crystal	symmetry	system	theory	remark	result
non-crystalline In-Ga oxide of metal composition In:Ga = 2:1	-	Ga atom (bonded to 5 O; 3.57 Å from the defect) at an O vacancy (charge +2; the missing O was bonded to 3 In; nearest metals In at 2.3 Å, In at 2.6 Å, Ga at 2.9 Å, In at 3.3 Å and Ga at 3.4 Å)	r²SCAN	such values missed their lab check; a learned potential made the glass	⁷¹Ga QCC (C_Q) 14.8 MHz; electric-field-gradient (EFG) asymmetry η 0.41
C diffusion along the coincidence interface of Ir(111) with Si-terminated 3C-SiC(111)	-	matched at 4:3 surface cells, rotated by 30°, SiC strained by 1.9% and 1.9%	r²SCAN	this method missed its lab check; an idealized interface	energy of the segregated solute minus that at its most stable site in bulk Ir -0.90 eV
α-cristobalite SiO2(101) slab bearing 4.9 single silanols (≡Si-OH) per square nanometer of surface	-	band of the bend of OH bonded to Si (mixed with the Si-O stretch of OH bonded to Si; motion of the slab's own bonds; the 2nd highest in wavenumber of 3 such; one mode per cell) at the reacting site after the step Ta-O-H* + HfCl4 → Ta-O-HfCl3* + HCl (earlier: TaCl5 binds at O-H and loses Cl as HCl, then H2O replaces the grafted group's Cl with OH, releasing HCl (four times)), 1.6 nm² cell	PBEsol	such values missed their lab check in r2SCAN+rVV10; the product may have lower forms	harmonic frequency ω 941 1/cm
NbN	Fm-3m	in tension along [211], other stresses relaxed	PBEsol	in r2SCAN the structure is unstable, or nearly so, even before it's strained	tensile stress (true) at 27.5% extension 39.5 GPa
C on O's site with added H near the interface of amorphous SiO2 on β-Ga2O3(-201)	-	3.2 Å into the β-Ga2O3 from interface 1	TASK	one site in one model; a metastable level in HSE06; the passivant doesn't stay bonded at the defect; its depth differs with its charge; the same calculation in HSE06 missed its lab check	(0/-1) CTL referenced to the VBM of β-Ga2O3 1.72 eV
Sb atom inserted into amorphous TiB2	-	relaxed from the largest voids, mean over sites	r²SCAN	this method missed its lab check; a learned potential made the glass; the glass settled further at some sites; other atoms move most in some hops; single hops understate the barrier to diffusion	minimum migration energy for one hop 3.41 eV
In-Ga-Zn oxide (amorphous, 1:3:2 metal atomic ratio)	-	O atom (neighbours Ga at 1.81 Å (which has 4 O), Ga at 1.86 Å (4 O), Zn at 1.97 Å (4 O)), defect-free, quenched sample 6, 1 eV broadening, energy scale calibrated to ZnO's measured peak	r²SCAN with half a core hole	not checked against measurements; a learned potential made the glass	maximum cross section σ_max of the sole O K-edge absorption peak 1.13 Mb
[La(NO3)(OH)(H2O)6]+ in aqueous media	-	distorted dodecahedral, singlet, ligand bound by 1 O; ligand, in any protonation state: nitrate	ωB97M-V/SMD//B3LYP-D4 with no outer waters	-	intrinsic atomic orbital (IAO) charge of the La atom 1.73 e; IAO-derived net charge of bound NO3 -0.75 e; average IAO charge per water ligand 0.11 e; intrinsic atomic orbital (IAO) charge of the hydroxo ligand -0.61 e; most positive H atomic charge (IAO) 0.429 e
wurtzite GaN	P6_3mc	Al(Ga)–Be(i), charge +2, Cs symmetry, local vibrational mode: the 6th highest of 10 found about its light atoms, in a phonon gap	r²SCAN	further local modes may be missing	fractional contribution of the defect's beryllium atom to the kinetic energy of the mode 0.31; proportion of the vibrational mode's kinetic energy carried by an N neighbour 1.67 Å away from the Be of the defect (greater share of 2 such neighbours) 0.28; fractional contribution to the mode's kinetic energy from the smaller contributor of 2 nitrogen atoms 1.67 Å from the defect's beryllium 0.09; fraction of the mode's kinetic energy on one N atom 1.68 Å from the defect Be atom 0.09; fraction of the mode's kinetic energy on a Ga atom 2.26 Å from the defect's Be atom (larger fraction of 2 such atoms) 0.05; kinetic energy fraction of the mode localized on the smaller contributor of the 2 Ga neighbors at 2.26 Å from the defect Be 0.04
As dangling bond (backed by two Ga) with added SH near the interface of Al2O3 on As-terminated GaAs(001)	-	0.7 Å into the GaAs from interface 1, the upper As-terminated (001) face of GaAs against Al2O3	HSE06	one site in one model; the passivant also bonds to other atoms	net magnetic moment (spin only) in charge state +2 0.00 Bohr magnetons
monoclinic HfO2	-	Nb(Hf)–Y(Hf), charge -1, spin 1/2, about C1 symmetry, nucleus: Hf with 7 O at 2.01 to 2.28 Å, 3.4 Å from the atom with the most spin	DD-PBE0 on HSE06 geometries	-	local spin population from Voronoi analysis 0.006 electrons
H-terminated Si(111) (one H per surface Si atom)	-	recoil ejection of SiH from the surface, kick 50° from the outward normal at a random open azimuth to the group SiH as a whole, which has 3 Si-Si bonds to the surface and whose Si lies 1.50 Å below the highest atom, 1.15 nm² cell at 0 K	r²SCAN+rVV10 on r²SCAN geometries	the same calculation in r2SCAN missed its lab check on differences between elements' cohesive energies	E_removal (neutral SiH to infinite separation, unrelaxed) 7.11 eV
SiO2 on fully strained Si0.75Ge0.25(110) (a∥ = a_Si)	-	Si dangling bond (backed by three Si, a centre of the Pb family) with B in place of the Si near the interface, 0.8 Å into the Si0.75Ge0.25 from interface 2	HISS	one site in one model; the same calculation in HSE06 missed its lab check	trap energy ET − EV for the 0/-1 transition, with respect to the Si0.75Ge0.25 valence band 1.12 eV
dissociation of adsorbed CH3CHC into adsorbed CH2CHC and H on Rh(100)	-	-	RPBE//rev-vdW-DF2	not checked against measurements	reaction energy E_rxn, non-interacting separate adsorbates 0.14 eV
NH2/NH-terminated β-Si3N4(0001) (6.0 NH2/nm², 6.0 NH/nm²)	-	etch step (*N)2(*NH)Si(CF3) + HF(g) → (*N)2SiF(CF3) + *NH2 (HF breaking the Si-N back bond (to *NH)), 1.50 nm² cell	HSE06-D3(BJ)//r²SCAN+rVV10	not checked against measurements	pre-reaction adsorption energy (negative = favorable) -0.74 eV
Ni at the coincidence interface of Ru(0001) with N-terminated TiN(111)	-	one solute atom per 1.01 nm², matched at 16:13 surface cells, rotated by 13.9°, TiN strained by 0.3% and 0.3%	RPBE	the same calculation in r2SCAN missed its lab check; an idealized interface, with no sites tried inside the TiN	Rice-Wang change in work of separation per solute atom, solute on the Ru fracture surface (negative if embrittling) 0.05 eV
Ti(C6H6)2 adsorbed on Si-terminated C54-TiSi2(111) precovered with 3.9 N(CH3)2 per nm²	-	1.82 nm² cell	optB88-vdW//rev-vdW-DF2	the same calculation in rev-vdW-DF2 missed its lab check on clean surfaces	surface binding energy of the adsorbate, Eb (negative if bound) -0.72 eV
pristine (-111) facet of m-ZrO2	-	F atom (bonded to Xe, and to Zr of the surface) of intact adsorbed XeF2, coverage 0.75 per nm²	r²SCAN+rVV10	at best metastable, as a reacted form is lower	bonded F–Xe distance 2.09 Å; distance from adsorbate F to the bonded surface Zr atom 2.29 Å; vertical distance above the highest heavy atom of the adsorbate-free surface 1.2 Å
glassy Zr2Al2O7	-	one Ar atom, at one cell's lowest site, centred 1.25 Å from the nearest atom of the undisturbed glass, closest contact Ar to Al 2.37 Å	r²SCAN on r²SCAN+rVV10 geometries	not checked against measurements; a learned potential made the glass; bonds of the glass change	dissolution energy (referenced to the free gas, negative if favorable) 3.14 eV
gas-phase dissociative ionization e⁻ + PMe2(tBu) → PMe(tBu)⁺ + CH3 + 2 e⁻	-	-	ωB97M-V//ωB97X-D3(BJ)	not checked against measurements	thermochemical onset at 0 K 10.33 eV
amorphous Ga-Zn oxide (Ga:Zn = 2:1)	-	Ga atom (bonded to 4 O; 2.81 Å from the defect) at an O vacancy (charge +2; the missing O was bonded to 2 Ga and 1 Zn; nearest metals Zn at 2.4 Å, Ga at 2.5 Å, Ga at 2.8 Å, Ga at 2.9 Å and Zn at 3.3 Å)	LAK on r²SCAN geometries	such values missed their lab check; a learned potential made the glass	⁷¹Ga QCC (C_Q) 17.8 MHz
the reaction Al(CH3CH(CH2)CH3)(EtCp)* → Al(CH3CH(CH2)CH3)* + (EtCp)* on Al/Ru-terminated RuAl(110)	-	-	harmonic transition-state theory on r²SCAN+rVV10//rev-vdW-DF2	the same calculation in rev-vdW-DF2 missed its lab check on barriers; the slab's lower magnetic state isn't used	common logarithm of the rate constant of the back reaction in s⁻¹ per site, at 300 °C and unit coverages 6.6
HfC	Fm-3m	vacancy-mediated Fe diffusion, on C's site, paired with a vacancy of C	PBEsol on r²SCAN geometries	-	magnetic moment of Fe at the transition state 1.02 Bohr magnetons
In-Ga-Zn oxide (amorphous, 4:1:1 metal atomic ratio)	-	O atom (of a hydroxyl; neighbours Zn at 2.06 Å (which has 4 O), Zn at 2.18 Å (4 O), In at 2.35 Å (6 O); H at 0.969 Å; 0.97 Å from the defect) at an O vacancy holding two H (charge +2; as one H on metal and a hydroxyl; the missing O was bonded to 3 In and 1 Zn; nearest metals In at 2.1 Å, In at 2.3 Å, Zn at 2.3 Å, In at 2.6 Å and Ga at 3.3 Å)	r²SCAN ΔSCF	a learned potential made the glass; without the cell's charged background, about 0.2 eV higher per unit of positive charge	O 1s core-level shift (CLS) from the mean O binding energy in the pristine film 1.96 eV